{"compound": "Pb5 S2 Se2 Te1", "space_group": "R3m, No. 160", "method": "HSE06 hybrid DFT", "calculated lowest direct band-gap energy E_dir [eV]": 0.863}
{"compound": "Mo1 O8 V2", "space_group": "Cmm2, No. 35", "system": "under uniaxial strain of +1% in the [001] direction", "method": "HSE06 hybrid DFT", "remark": "doubtful: it relaxed to a cell whose proportions differ from the given one's by over 8%", "calculated lowest direct band-gap energy E_dir [eV]": 3.114, "strain-induced change in total energy [meV/atom]": 0.031, "uniaxial stress (+ tensile, − compressive) [GPa]": 0.026}
{"compound": "Ag2CdSiSe4", "space_group": "I-42m", "method": "HSE06 hybrid DFT", "calculated lowest direct band-gap energy E_dir [eV]": 1.444}
{"compound": "Mo2 Se3 Te5 W2", "space_group": "Pm, No. 6", "method": "BEEF-vdW", "calculated lowest direct band-gap energy E_dir [eV]": 0.834}
{"compound": "K2PtSe2", "space_group": "Immm", "method": "DFT (PBEsol)", "calculated lowest direct band-gap energy E_dir [eV]": 1.515}
{"compound": "Ti3Si4C7", "space_group": "R3m", "system": "+2% biaxial strain in the (10-10) plane, other dimensions held", "method": "r2SCAN+D3(BJ)", "calculated lowest direct band-gap energy E_dir [eV]": 1.446}
{"compound": "Al4 Cd1 P4 Te1", "space_group": "R3m, No. 160", "system": "lattice parameters set to CdAl₄P₄Se values", "method": "HSE12", "calculated lowest direct band-gap energy E_dir [eV]": 2.005}
{"compound": "Hg1 Se3 Te4 Zn6", "space_group": "R3m, No. 160", "system": "lattice parameters set to Cd₆HgSe₃Te₄ values", "method": "HISS", "calculated lowest direct band-gap energy E_dir [eV]": 0.613}
{"compound": "Br1 Cl3 Sn1", "space_group": "Pmn2₁, No. 31", "system": "3 GPa", "method": "HSE06+D3", "calculated lowest direct band-gap energy E_dir [eV]": 4.105}
{"compound": "Ca1 O8 Zn7", "space_group": "P3m1, No. 156", "method": "r2SCAN meta-GGA", "calculated lowest direct band-gap energy E_dir [eV]": 1.554}
{"compound": "Hg2 Mg1 Te4 Zn1", "space_group": "P4̄m2, No. 115", "method": "HISS+SOC", "calculated lowest direct band-gap energy E_dir [eV]": 1.208, "directional harmonic mean hole mass ⟨1/mh*⟩⁻¹ [m0]": 0.176}
{"compound": "GaSiO3", "space_group": "P-31m", "method": "DSH", "calculated lowest direct band-gap energy E_dir [eV]": 7.000}
{"compound": "In1 N3 Sc2", "space_group": "Immm, No. 71", "system": "(010)-plane biaxial strain: +1.6%, cell clamped out of plane", "method": "r2SCAN meta-GGA", "calculated lowest direct band-gap energy E_dir [eV]": 2.001}
{"compound": "CaCl2-type GeO₂", "system": "4.5 GPa", "method": "DFT (PBEsol)", "calculated lowest direct band-gap energy E_dir [eV]": 1.792, "measured": "GeO2 (rutile, P42/mnm) at ambient pressure: band gap = 4.68 eV"}
{"compound": "Hf1 Li2 Na2 Te4", "space_group": "C222, No. 21", "method": "DFT-LDA", "calculated lowest direct band-gap energy E_dir [eV]": 2.626}
{"compound": "Ca3MoO6", "space_group": "R-3", "method": "MS1", "calculated lowest direct band-gap energy E_dir [eV]": 3.058}